Formula, Symmetry, System, Theory, Result
CuAg6, R-3, -, hybrid DFT (HSE06), formation energy 0.0 eV atom⁻¹
Mo6Co7, R-3m, at 4.5 GPa, N12, net magnetization 0.1 μ_B/atom